{"compound": "Al1 Ga1 In1 N3(11-20)", "space_group": "P3m1", "system": "slab thickness = 4.9 Å", "method": "PBE", "specific surface energy [J/m²]": 1.53}
{"compound": "C1 Ge1 Si2", "space_group": "P3m1", "system": "tin-for-germanium substitution, 1 of 9 replaced", "method": "r²SCAN", "a [Å]": 3.460, "cell parameter along the c axis [Å]": 5.951, "mean distance between the dopant and its 4 nearest neighbours [Å]": 2.437, "volumetric strain based on volume per atom [%]": 1.470}
{"compound": "Al1 Cu1(11-20)", "space_group": "P-6m2", "system": "slab thickness = 8.3 Å", "method": "LDA", "electronic density of states near the Fermi level (within about 0.2 eV) [states/eV per atom]": 0.359}
{"compound": "Ge1 S2", "space_group": "P42/nmc", "system": "freestanding sheet, 3L", "method": "PBE+D3(BJ)", "cleavage energy [J/m²]": 0.33}
{"compound": "Al2 Cu1", "space_group": "P-3m1", "system": "gold-for-copper substitution, +2% biaxial strain in the (0001) plane (cubic {111}), 1 in 9 substituted", "method": "PBE+rVV10L", "electronic density of states near the Fermi level (within about 0.4 eV) [states/eV per atom]": 0.294}
{"compound": "Na2 O2 Pt1(010)", "space_group": "Immm", "system": "slab thickness = 4.6 Å", "method": "PBE", "specific surface energy [J/m²]": 0.62}
{"compound": "Mo1 O6 W1", "space_group": "Pm", "method": "PBE", "calculated minimum direct band gap [eV]": 2.274}
{"compound": "cinnabar-type HgSe", "space_group": "P3121", "system": "(10-10) surface, 6.1 Å film", "method": "LDA", "remark": "doubtful: it includes the strain energy of another functional's geometry", "specific surface energy [J/m²]": 0.42}
{"compound": "Al2 Rh1 Ru1(110)", "space_group": "P4/mmm", "system": "slab thickness = 6.3 Å", "method": "BLYP", "workfunction [eV]": 4.36}
{"compound": "Mn2IrPd", "space_group": "C2/m", "method": "PBEsol", "a [Å]": 8.588, "unit-cell edge length b [Å]": 2.761, "cell parameter along the c axis [Å]": 4.613}
{"compound": "Ruddlesden-Popper Ba2SnO4", "space_group": "I4/mmm", "system": "(001) surface, 13.3 Å film", "method": "MACE-MPA-0 (machine-learned potential)", "specific surface energy [J/m²]": 0.52}
{"compound": "Na2CdSi", "space_group": "F-43m", "system": "(110) surface, 12.3 Å film", "method": "r²SCAN", "specific surface energy [J/m²]": 0.39}
{"compound": "15R-ZnS", "method": "r²SCAN", "calculated E_g [eV]": 2.82, "experimental value": "ZnS (phase not stated): band gap = 3.6 eV (bulk)"}
{"compound": "orthorhombic ZnSiN2", "space_group": "Pna21", "system": "(100) surface, 7.9 Å film", "method": "LDA", "valence band maximum below the vacuum level [eV]": 5.68}
{"compound": "C2 Nb1 Si1(10-10)", "space_group": "P63mc", "system": "slab thickness = 5.5 Å", "method": "PBEsol", "mean nearest-neighbor separation [Å]": 1.911, "distance between the top and bottom atomic planes of the slab [Å]": 4.014, "minimum interatomic distance [Å]": 1.833}
{"compound": "3R-MoSSe", "space_group": "R3m", "system": "sheet, 1 layer", "method": "r2SCAN+rVV10", "remark": "doubtful", "valence band maximum below the vacuum level [eV]": 5.51}
{"compound": "wurtzite InSb(10-10)", "system": "slab thickness = 4.0 Å", "method": "r²SCAN", "electron affinity [eV]": 3.63, "experimental value": "InSb (F-43m): electron affinity = 4.59 eV (300 K)"}
{"compound": "Bi2 Ge1 Te4", "system": "antimony-for-tellurium substitution (3-fold site) in a sheet, 1 of 16 replaced", "method": "LDA", "remark": "doubtful", "net spin magnetization integrated over the cell [μB]": 0.397, "largest local spin magnetic moment μ_spin [μB]": 0.078}
{"compound": "Cd1 Se1 Te1 Zn1", "space_group": "R3m", "system": "neutral antisite cadmium on the tellurium sublattice, 28-atom simulation cell, with respect to the elemental phases", "method": "PET-OMat-S+D3(BJ) (machine-learned potential)", "E_form [eV]": 3.24}
{"compound": "Fe4Ni3", "space_group": "C2/m", "method": "PBE", "a [Å]": 15.98, "unit-cell edge length b [Å]": 4.071, "cell parameter along the c axis [Å]": 2.462, "crystallographic density D_x [g/cc]": 8.299, "mean nearest-neighbor separation [Å]": 2.438, "lattice angle β of the conventional cell [°]": 93.31}
{"compound": "Ge1 O4 Sn1(001)", "space_group": "P21/c", "system": "slab thickness = 5.1 Å", "method": "rigid-ion Morse (force field)", "specific surface energy [J/m²]": 1.89}
{"compound": "Mo1 Se4 Ta1", "space_group": "C2/m", "system": "freestanding sheet, 1L", "method": "r2SCAN+rVV10", "electronic density of states near the Fermi level (within about 0.2 eV) [states/eV per atom]": 0.557}
{"compound": "Au1 Cu2 In2 Ni1", "space_group": "P3m1", "method": "PBEsol", "electronic density of states near the Fermi level (within about 0.2 eV) [states/eV per atom]": 0.292, "arithmetic mean of the Voigt and Reuss shear moduli [GPa]": 40.48, "polycrystalline Young's modulus (Hill) [GPa]": 110.6, "single-crystal elastic constant C11 [GPa]": 216.3, "single-crystal elastic constant C12 [GPa]": 123.8, "single-crystal elastic constant C13 [GPa]": 80.10}
{"compound": "orthorhombic PdGe(010)", "system": "slab thickness = 3.6 Å", "method": "PBE", "specific surface energy [J/m²]": 0.88}